{"compound": "monoclinic Ba2 Mn3 O8", "space_group": "C2/m, no. 12", "method": "HSE06 hybrid DFT", "largest magnitude of the magnetisation integrated over one Mn-centred atomic sphere [Bohr magnetons]": 2.65}
{"compound": "tetragonal Ag1 Ba2 Cu1 F2 S2", "space_group": "P-4m2, no. 115", "method": "r2SCAN meta-GGA", "E_above_hull [meV per atom]": 32, "cohesive energy of the solid [eV/atom]": 4.56, "density [g/cm^3]": 5.65}
{"compound": "triclinic Ag1 B2 O16 S4", "space_group": "P-1, no. 2", "method": "r²SCAN shifted to the HSE06 gap", "refractive index in the long-wavelength limit": 1.65, "optical permittivity ε_opt": 2.72, "refractive index at a wavelength of 589 nm": 1.71, "birefringence Δn at long wavelengths": 0.133, "birefringence at a wavelength of 589 nm": 0.222, "direct absorption edge (α = 1 μm⁻¹) [eV]": 2.63}
{"compound": "Ca3MgPd8", "space_group": "R3m", "method": "r2SCAN meta-GGA", "bare Drude plasma energy [eV]": 3.79, "smallest eigenvalue of the unscreened plasma frequency tensor [eV]": 3.73, "lowest volume plasmon energy Ep [eV]": 8.74, "plasmonic FOM (−Re ε/Im ε) at 633 nm": 0.56, "absorptance averaged over the solar spectrum in the opaque limit [%]": 37, "T_vis of a 10 nm film [%]": 32}
{"compound": "rhombohedral Cm6HfO12", "space_group": "R-3, no. 148", "method": "r2SCAN meta-GGA", "Cm magnetic moment [Bohr magnetons]": 6.13}
{"compound": "rhombohedral Ag1 B1 Rh2", "space_group": "R-3m, no. 166", "method": "r2SCAN meta-GGA", "bare Drude plasma energy [eV]": 6.36, "smallest eigenvalue of the unscreened plasma frequency tensor [eV]": 5.88, "lowest volume plasmon energy Ep [eV]": 12.21, "plasmonic FOM (−Re ε/Im ε) at 633 nm": 0.41, "absorptance averaged over the solar spectrum in the opaque limit [%]": 34, "T_vis of a 10 nm film [%]": 31}
{"compound": "ScInVCl6", "space_group": "P-31c", "method": "r²SCAN+U+rVV10", "absolute value of the nuclear quadrupole coupling constant of indium [MHz]": 44.8, "highest-frequency In NQR line [MHz]": 7.47, "principal EFG component Vzz at the V site [×10²¹ V/m²]": 0.031, "quadrupole asymmetry parameter for vanadium": 0.00, "absolute value of the nuclear quadrupole coupling constant of vanadium [MHz]": 0.039, "highest-frequency V NQR line [MHz]": 0.008}
{"compound": "rhombohedral Co3 Fe1 Ti2", "space_group": "R-3m, no. 166", "method": "r2SCAN meta-GGA", "remark": "metallic, and in good metals electrons carry most of the heat", "K/μ": 2.29, "longitudinal sound velocity vL [km s⁻¹]": 6.02, "shear-wave speed cs [km s⁻¹]": 3.16, "average sound speed v_avg [km s⁻¹]": 3.54, "characteristic Debye temperature Θ [K]": 451, "minimal lattice thermal conductivity (k_min) [W m⁻¹ K⁻¹]": 1.3}
{"compound": "triclinic Br5 Hg5 Sb2", "space_group": "P-1, no. 2", "system": "121Sb Mössbauer parameters", "method": "r²SCAN+rVV10", "Sb IS vs. InSb [mm/s]": -3.76, "electric quadrupole interaction parameter eQV_zz for antimony [mm/s]": -17.52, "principal EFG component Vzz at the Sb site [×10²¹ V/m²]": 40.0, "quadrupole asymmetry parameter for antimony": 0.03}
{"compound": "YRhIn2", "space_group": "Cmcm", "method": "r2SCAN meta-GGA", "B0 [GPa]": 96}
{"compound": "orthorhombic Au2 Pt1 Zn2", "space_group": "Cmmm, no. 65", "method": "r2SCAN meta-GGA", "V/N [Å3/atom]": 15.8}
{"compound": "Cr2VTe4", "space_group": "Cm", "method": "r2SCAN meta-GGA", "mean Bader atomic volume of chromium [Å3]": 12.8, "mean Bader atomic volume of vanadium [Å3]": 12.5, "mean Bader atomic volume of tellurium [Å3]": 34.1}
{"compound": "rhombohedral La8 Pt1 S3 Se4", "space_group": "R-3m, no. 166", "method": "r²SCAN+rVV10", "reflectance dip wavelength [nm]": 500, "reflectivity at the dip wavelength [%]": 15}
{"compound": "orthorhombic Li1 S3 Tl1 U1", "space_group": "Cmcm, no. 63", "method": "r2SCAN meta-GGA", "electron DOS mass mde [mₑ]": 2.6, "NC (300 K) [cm^-3]": 1.1e+20, "separation between the lowest conduction band and the next one of the same spin [eV]": 0.04, "absolute energy difference between the majority- and minority-spin conduction band edges [eV]": 0.88, "hole eff. mass [mₑ]": 5.8, "mdh* [mₑ]": 5.3}
{"compound": "Zr2AgGa", "space_group": "Fm-3m", "method": "r2SCAN meta-GGA", "formation energy per atom [eV/atom]": -0.31}
{"compound": "tetragonal Al4 Be1 Sc5", "space_group": "P4/mmm, no. 123", "method": "r2SCAN meta-GGA", "principal EFG component Vzz at the Be site [×10²¹ V/m²]": 0.19, "quadrupole asymmetry parameter for beryllium": 0.00, "absolute value of the nuclear quadrupole coupling constant of beryllium [MHz]": 0.240, "highest-frequency Be NQR line [MHz]": 0.120}